Computed values

## non-crystalline Si3N4 with 4.3 surface NH2 and 4.3 surface NH per square nanometer, reaction N-H* + MoO2Br2 → N-MoO2Br* + HBr, surface cell area 1.16 nm², p = 10 Pa
transition-state theory on rev-vdW-DF2//r²SCAN+rVV10 results
remark: this method missed its lab check on sticking probabilities; its edge-sharing tetrahedra may be unusually reactive; one patch of a glass that a learned potential made; the slab has a lower form; with estimated vibrations
log10 of the rate constant from the adsorbed state in s⁻¹ at 250 °C: 8.3

## Ag at the coincidence interface of Ru(0001) with β-Si3N4(0001), one solute atom per 1.58 nm², matched at 25:3 surface cells, rotated by 30°, Si3N4 strained by 2.6% and 2.6%
DFT (r2SCAN) results
remark: not checked against measurements; an idealized interface, with no sites tried inside the Si3N4; may not be fully relaxed; includes a transfer of charge that parted faces wouldn't have
free-surface segregation energy of a solute from a substitutional site in bulk Ru to the Si3N4 fracture surface (negative if bound): -1.34 eV

## reaction O2* → 2 O* on Ru(0001) precovered with 2.0 tmm per nm², 1.02 nm² cell, tmm: trimethylenemethane
harmonic transition-state theory on RPBE//rev-vdW-DF2 results
remark: an adsorbed state may be short-lived; it may split as it lands; no saddle, as the path falls straight to the products
log₁₀ of the forward rate constant k_f (s⁻¹) at 200 °C: 12.9
log₁₀ of the forward rate constant k_f (s⁻¹) at 300 °C: 12.8
log₁₀ of the forward rate constant k_f (s⁻¹) at 400 °C: 12.8

## sapphire (Al2O3), complex formed by a substitutional N impurity at the O site and a vacancy on the Al sublattice, most stable geometry for each charge state
DFT (r2SCAN) results
remark: its two charges lie on unlike sites or axes; not checked against measurements
ε(−/3−) − E_v: 2.12 eV
shift per unit pressure of the (-1/-3) defect level measured from the valence band edge, E_T − E_V: 15 meV/GPa
pressure coefficient of E_C − ε(-1/-3): 35 meV/GPa

## bulk non-polar orthorhombic (Pbcn) ZrO2
PBEsol on r²SCAN+rVV10 geometries results
remark: not checked against measurements; the Pbcn crystal isn't quite a minimum
energy difference E − E_m (m: bulk monoclinic P21/c phase): 159.5 meV per cation

## BO adsorbed on the Si-terminated TaSi2(10-12) surface
RPBE//rev-vdW-DF2 results
remark: the same calculation in rev-vdW-DF2 missed its lab check
formation energy referenced to gas-phase BH3, H2O and H2: -1.22 eV

## the reaction Al(CH3CH(CH2)CH3)2(Cp)* → Al(CH3CH(CH2)CH3)(Cp)* + CH3CH(CH2)CH3* on Al/Sc-terminated Al3Sc(111)
harmonic transition-state theory on RPBE//rev-vdW-DF2 results
log₁₀(k_−1/s⁻¹), reverse step, per site with θ = 1 for each reacting adsorbate, T = 300 °C: 4.7
common logarithm of the reaction probability per molecule striking the surface from the gas at 300 °C: -16.0

## Ir(EtCp)(CO)2 adsorbed on Ir(111)
detailed balance with unit sticking on RPBE//rev-vdW-DF2 results
remark: the same calculation in rev-vdW-DF2 missed its lab check on binding energies
log10 k_des(200 °C) in s⁻¹: 7.8
log10 k_des(300 °C) in s⁻¹: 9.8
log10 k_des(400 °C) in s⁻¹: 11.2

## gas-phase dissociative ionization e⁻ + SiH3(StBu) → SiH2(StBu) + H⁺ + 2 e⁻
ωB97M-V//ωB97X-D3(BJ) results
remark: not checked against measurements
thermodynamic threshold (T = 0 K): 17.26 eV

## the gas-phase dissociation GeCl(NH2) → Ge(NH2) + Cl
ωB97M-V//ωB97X-D3(BJ) results
remark: not checked against measurements
bond strength (BDE, 0 K): 4.19 eV

## amorphous InGaZnO4 (a-InGaZnO4), O atom (bonded to 1 In, 1 Ga and 2 Zn; 3.53 Å from the defect) at interstitial H (charge +1; as a hydroxyl; nearest metals Ga at 2.5 Å, Zn at 2.6 Å, Zn at 2.7 Å, In at 2.7 Å and Zn at 3.1 Å)
DFT (r2SCAN) results
remark: such values missed their lab check; a learned potential made the glass
¹⁷O quadrupolar coupling constant C_Q: 3.34 MHz
quadrupolar asymmetry parameter η_Q: 0.25

## gas-phase electron–SiHCl2Br collision process yielding the SiCl2Br⁺ fragment ion, a neutral H atom and 2 free electrons
CCSD(T)//ωB97X-D3(BJ) results
remark: not checked against measurements
thermodynamic threshold (T = 0 K): 11.62 eV

## gas-phase reaction BMe(NMe2)2 → BMe(NMe2) + NMe2
PBE0-D3(BJ) results
remark: not checked against measurements
bond dissociation enthalpy, ΔH_298: 434.9 kJ mol⁻¹
reaction entropy ΔS_r (298 K, 1 bar): 200 J/(mol K)

## a-HfO2 between two TiN(001) contacts (5.2 extra O/nm²), N atom (bonded to 6 Ti at 2.08 to 2.16 Å; 3.0 Å from the defect's centre; 2.2 Å into the electrode from the electrode's outer plane) at an N vacancy (4.3 Å into the electrode from the electrode's outer plane) in a stack
r²SCAN ΔSCF results
remark: atoms' shifts narrowly missed their lab check; one small model of the interface; the stack has a lower, rebuilt form; includes a wider rearrangement of the stack
N 1s core-level shift relative to the same atom in the defect-free structure: 0.43 eV

## 4H-SiC, substitutional Zn impurity at the Si site, most stable geometry for each charge state
DFT (r2SCAN) results
remark: not checked against measurements
minimum eigenvalue of the elastic dipole tensor P(q = -1), electron chemical potential at the VBM (positive for a defect that expands the host): 1.0 eV
intermediate principal double-force moment of the defect (elastic dipole, positive = expansive), charge -1, Fermi level at the top of the valence band: 7.8 eV
largest principal value of the elastic dipole tensor in charge state -1 with the Fermi level at the VBM (positive for lattice expansion): 12.4 eV

## [Au(C3H4N2)(H2O)]+ (solvent: water), linear, singlet, ligand bound by 1 ring N, protonated at ring N; ligand, in any protonation state: pyrazole
ωB97M-V/SMD//B3LYP-D4 with 12 explicit outer waters results
net IAO charge on the outer-sphere waters: 0.26 e